First-principles data

| crystal | space group | functional | potassium 3p occupation number per atom | band center ε_3p − E$_{VBM}$ of occupied K states [eV] | cadmium 4d occupation number per atom | band center ε_4d − E$_{VBM}$ of occupied Cd states [eV] | chlorine 3p occupation number per atom | band center ε_3p − E$_{VBM}$ of occupied Cl states [eV] |
|---|---|---|---|---|---|---|---|---|
| potassium cadmium trichloride (KCdCl$_3$) | Pnma, orthorhombic | r2SCAN+rVV10 | 6.0 | -11.21 | 10 | -6.45 | 5.7 | -1.25 |